First-principles data

Calculations on the reaction OH* + tBuOH → OtBu* + H2O (surface group's replacement) on (101)-oriented alpha-cristobalite SiO2 with a silanol number of 4.9 OH/nm2 (all single silanols) (periodic cell with a 1.63 nm² cross section) with r2SCAN+rVV10 (remark: charges from the smooth valence density) yield a Bader charge QB (reacting Si, TS) of 3.25 e and a Bader charge QB (reacting H, TS) of 0.65 e. Calculations on the etch step *Zn + *OH + HI(g) → *Zn-I + H2O(g) (HI turning OH into H2O) on hydroxylated wurtzite ZnO(10-10), with 3.0 terminal OH, 3.0 bridging OH and 3.0 H2O per nm² (periodic slab with a lateral area of 1.34 nm²) with r2SCAN+rVV10 yield a change in outward dipole moment per cell after the reaction step and removal of any gaseous product, relative to the surface before the step of -0.26 e Å. Calculations on the reaction Co(iPr-dad)2* → Co(CH3CH(CH3)NCHCNCH(CH3)CH3)(iPr-dad)* + H* on Si-terminated CoSi2(111) precovered with 5.4 Cl per nm² (1.49 nm² cell, iPr-dad: 1,4-diisopropyl-1,4-diazabutadiene) with harmonic transition-state theory on optB88-vdW//rev-vdW-DF2 (remark: the same calculation in rev-vdW-DF2 missed its lab check on clean surfaces' barriers; the barrier may be too high, as the path starts above the reactants' lowest state; any barrier to entering the layer is left out; may be too fast, as any rise to the separated fragments isn't counted) yield a log10 of the reactive sticking probability at 300 °C, assuming no blocking by the layer of 0.0. With HSE06 on r2SCAN geometries, we obtain for an O atom (bonded to 1 Ga and 2 Zn; 2.58 Å from the defect) at interstitial H (charge -1; as H on metal; nearest metals Zn at 1.6 Å, Zn at 1.7 Å, Zn at 2.3 Å, Zn at 2.5 Å and Ga at 2.9 Å) in amorphous Ga-Zn oxide (Ga:Zn = 1:2) (remark: such values missed their lab check; a learned potential made the glass; usually not the lowest form at this charge) a ¹⁷O C_Q of 4.43 MHz. With DFT-r2SCAN, we obtain for an F-decorated As vacancy near the Al2O3 interface on the As-terminated In0.5Ga0.5As(001) surface (1.1 Å inside the In0.5Ga0.5As from interface 1, where its top As-terminated (001) surface meets Al2O3) (remark: one site in one model; not checked against measurements) a ΔE_rxn for passivation at EF = (EC + EV)/2 of In0.5Ga0.5As (molecular F2 reservoir, negative = exothermic) of -4.84 eV and a passivation energy ΔE_pass with HF as precursor and 1/2 H2 as by-product (negative = exothermic), EF at midgap of In0.5Ga0.5As of -2.03 eV. With DFT-r2SCAN, we obtain for an O atom (bonded to 2 Ga and 2 Zn; 2.75 Å from the defect) at an O vacancy holding one H (charge -1; as H on metal; the missing O was bonded to 1 In, 2 Ga and 1 Zn; nearest metals Zn at 2.1 Å, In at 2.2 Å, Ga at 2.2 Å, Ga at 2.8 Å and Zn at 3.1 Å) in amorphous oxide with a metal composition of In:Ga:Zn = 1:4:1 (remark: such values missed their lab check; a learned potential made the glass; it may ionize in a larger cell; metals trap two of the electrons, and in HSE06 such forms are almost never as stable as charge +1) a ¹⁷O C_Q of 3.97 MHz and a quadrupolar asymmetry parameter ηQ of 0.33. Calculations on strontium on the hafnium sublattice at the 90-degree head-to-tail (011) domain wall in Pca21-phase HfO2 (twin wall (a,b,c) → (a,c,b), defect of charge -2 at fractional coordinates (0, 0, 0) of the nonpolar parent phase, one per 74 Å² of wall, no oxygen leaves its cation tetrahedron as the wall moves) with LDA on r2SCAN+rVV10 geometries (remark: not checked against measurements) yield an energy barrier for moving the defect-free domain wall over the same wall area of 0.088 eV. With harmonic transition-state theory on RPBE//rev-vdW-DF2, we obtain for Al(acac)(CH3)2(a) = Al(acac)(CH3)(a) + CH3(a) on Cu(111) (acac: acetylacetonate) (remark: the reactant is unbound in this method, so this means little) a decadic logarithm of the forward rate coefficient in s⁻¹ at 200 °C of -0.9, a decadic logarithm of the forward rate coefficient in s⁻¹ at 300 °C of 1.3 and a decadic logarithm of the forward rate coefficient in s⁻¹ at 400 °C of 2.8. Calculations on Ti_Mg in MgZnSe2 (No. 115) (alloy with an ordered atomic arrangement) with r2SCAN+rVV10 with HSE06 band edges (remark: this method missed its lab check) yield a most positive stable charge state of 2 e and a minimum stable charge state of 0.00 e. Calculations on an O vacancy near the interface of amorphous HfO2 on amorphous Al2O3 (0.9 Å into the amorphous Al2O3 from interface 1) with TASK (remark: one site in one model; a lower structure may be missing; the same calculation in HSE06 missed its lab check) yield a (+2/0) charge transition level above the VBM of amorphous HfO2 of 3.28 eV. With HISS, we obtain for the (N_O + V_In) complex in c-indium(III) oxide (In site, CN = 6 (O), d_avg = 2.19 Å, M = 1 μB (q = +3), 0 μB (q = +2)) (remark: it has rearranged away from the named sites; one charge is never the lowest (negative U); the same atoms are lower as another defect; the host itself traps this carrier about as well; this method missed its lab check) a (+3/+2) thermodynamic transition level above the valence band edge of 0.80 eV and a (+3/+2) thermodynamic transition level below the conduction band edge of 2.74 eV. Calculations on an O atom (bonded to 1 In and 2 Ga; 3.05 Å from the defect) at an O vacancy with one H 2.5 Å away (charge -1; as H on metal; the missing O was bonded to 2 In and 2 Zn; the metals nearest to the vacant site are In at 1.7 Å, Zn at 1.8 Å, In at 2.1 Å, Zn at 2.3 Å and Ga at 3.4 Å) in low-density non-crystalline InGaZnO4 (mass density 5.24 g/cm³) with DFT-r2SCAN (remark: not checked against measurements; a learned potential made the glass; it may ionize in a larger cell; metals trap two of the electrons, and in HSE06 such forms are almost never as stable as charge +1; without the cell's charged background, about 0.2 eV higher per unit of positive charge; with the core hole its sign may differ) yield an O 1s XPS binding energy shift (initial-state approximation) referenced to the mean of all O sites in the defect-free film of -0.17 eV and an O 1s BE shift (initial state only, same atom, defective minus pristine) of -0.19 eV. Calculations on the reaction HCOOH* → HCO* + OH* on Ru(0001) precovered with 2.9 tmm per nm² (1.02 nm² cell, tmm: trimethylenemethane) with harmonic transition-state theory on optB88-vdW//rev-vdW-DF2 (remark: the same calculation in rev-vdW-DF2 missed its lab check on clean surfaces' barriers; an adsorbed state may be short-lived) yield a log10 of the reverse reaction rate per site in s⁻¹ at unit coverages and 300 °C of 8.6. Calculations on Au_Ru in ruthenium monosilicide (No. 221) with DFT-r2SCAN (remark: not checked against measurements; may not be converged with the cell's size) yield a dissolution energy of Au with elemental bulk Au and Ru as reference states of 4.03 eV. With DFT-r2SCAN, we obtain for an In atom (bonded to 5 O; 3.84 Å from the defect) at an O vacancy (charge +2; the missing O was bonded to 1 In and 2 Ga; nearest metals Ga at 1.8 Å, Ga at 2.3 Å, In at 2.5 Å, In at 3.1 Å and In at 3.4 Å) in amorphous In-Ga oxide (In:Ga = 1:1) (remark: such values missed their lab check, which had only other elements; a learned potential made the glass) a ¹¹⁵In quadrupolar coupling constant C_Q of 413 MHz and a quadrupolar asymmetry parameter ηQ of 0.12. With LDA + Kubo-Greenwood on PBEsol geometries, we obtain for Ta72Al18N10 in amorphous form (melt-quenched, static structure) (remark: the same calculation in r2SCAN missed its lab check on glasses; a learned potential made the glass) a ρ0 of 155 μΩ·cm. Calculations on a Zn atom (bonded to 4 O; 3.41 Å from the defect) at an O vacancy (charge +2; the missing O was bonded to 2 Ga and 1 Zn; nearest metals Ga at 1.6 Å, Ga at 2.0 Å, Zn at 2.0 Å, Zn at 3.0 Å and Zn at 3.4 Å) in amorphous Ga-Zn mixed oxide with a molar Ga-to-Zn ratio of 1:1 with LAK on r2SCAN geometries (remark: such values missed their lab check; a learned potential made the glass; includes a lasting rearrangement of the glass) yield a QCC C_Q for Zn-67 of -13.1 MHz. With HSE06 ΔSCF on r2SCAN+rVV10 geometries, we obtain for a surface O atom (bonded to H and Hf, and to Mo of the adsorbate; accepting an H bond from O; level with the adsorbate-free surface's top heavy atom) beside intact adsorbed MoO2Cl2 on hydroxylated monoclinic HfO2(-111), with 2.3 terminal OH, 2.3 bridging OH and 2.3 H2O per nm² (coverage 0.76 per nm²) (remark: its lab check passed, but had no case like this; a bond of the surface opens) an O 1s BE (vs. E_vac of the adsorbate-free surface, one-point calibration to experiment) of 536.50 eV and an O 1s CLS relative to the substrate component of 1.78 eV. With DFT (LDA), we obtain for vacancy-compensated Sc-doped Pca2₁ HfO2, Sc on 6.25% of cation sites and vacancies on 1.56% of O sites (ε = 0% (biaxial), (111) film, Hf30Sc2O63 SQS supercell, uniform P reversal along the tetragonal-mediated path) (remark: not checked against measurements) a transition-state energy for polarization switching, relative to the initial polar state of 60.7 meV per formula unit, a relative energy of the reversed state (initial state = 0, dopants not redistributed) of 5.2 meV per formula unit and a spontaneous polarization Ps (half the switched charge along c) of 52.9 μC/cm2. With DFT-r2SCAN, we obtain for O on P's site next to Si on Ga's site in zinc-blende GaP (F-43m) (charge 0, atom: O with 1 Si at 1.62 Å and 1 Ga at 1.97 Å, part of the defect) a net Bader charge on O in the ground state of -1.48 e. With HSE06 (partly with r2SCAN force constants) + T-matrix and Boltzmann transport, we obtain for Cr_Al in cubic aluminum phosphide (charge state +1, 2 unpaired electrons, free-carrier scattering neglected, defect concentration 1 × 10²⁰ cm⁻³, T = 300 K, RTA) (remark: the same calculation in r2SCAN missed its lab check on dopants that give free carriers; the defect's scattering is probably a little low; leaves out scattering by the defect's spin or reorientation) a phonon frequency at 50% cumulative lattice thermal conductivity of 2.4 THz and a phonon MFP at 50% thermal conductivity accumulation of 310 nm. Calculations on the GeH(GeH3)(OH)-GeH3 germanium cluster model with its Ge-Ge bond oxidized by H2O2 and HF in aqueous solution (nonconcerted oxidation, 3 additional explicit H₂O, 1 M preformed etchant complex) with PBE0-D3(BJ)/SMD//B3LYP-D4 (remark: this method missed its lab check; ωB97M-V's barriers for Ge and SiGe are far above those from measured etch rates) yield an activation free energy at 25 °C (largest rise from the reactants or any earlier minimum) of 123.2 kJ/mol and a log10 k (Eyring, per bond, k in s⁻¹, 25 °C, 1 M preassociated etchant) of -8.8. With binary-encounter-Bethe (BEB) theory on G0W0 levels//ωB97X-D3(BJ), we obtain for gaseous HfH2Cl (name: chlorodihydridohafnium) (remark: not checked against measurements) a Maxwellian electron-impact ionization rate coefficient at Te = 2 eV of 4.9e-16 m³/s, a Maxwellian electron-impact ionization rate coefficient at Te = 3 eV of 3.3e-15 m³/s, a Maxwellian electron-impact ionization rate coefficient at Te = 5 eV of 1.8e-14 m³/s and a Maxwellian electron-impact ionization rate coefficient at Te = 10 eV of 8.2e-14 m³/s. Calculations on diffusion of the pair of substitutional S and a vacancy on Ru sites along the Σ9 (221)[1-10] symmetric tilt grain boundary in CsCl-type RuAl with DFT-PBEsol (remark: not checked against measurements; a path might leave an antisite behind) yield a diffusion barrier along [1-10] of 1.79 eV and a diffusion barrier along [11-4] of 3.06 eV.